{"compound": "monoclinic AlNbO4", "space_group": "C2/m", "system": "-2% biaxial strain in the (001) plane", "method": "DFT-r2SCAN", "remark": "without LO-TO splitting", "highest Γ-point phonon frequency [cm^-1]": 941}
{"compound": "Zn2Ga2O5", "space_group": "R3m", "method": "DFT-PBEsol", "remark": "without LO-TO splitting", "highest Γ-point phonon frequency [cm^-1]": 669}
{"compound": "Ba2Mn2FeCoP4", "space_group": "C222", "system": "at 9 GPa", "method": "DFT-HSE06", "remark": "without LO-TO splitting", "highest Γ-point phonon frequency [cm^-1]": 479}
{"compound": "In2Al3P2As3", "space_group": "R3m", "method": "GFN1-xTB (tight binding)", "remark": "without LO-TO splitting", "highest Γ-point phonon frequency [cm^-1]": 424}